Simulation summary

Ga2Al2NP3 in R3m, (11-20) surface, 9.2 Å film by DFT-PBEsol → surface energy 0.54 J/m2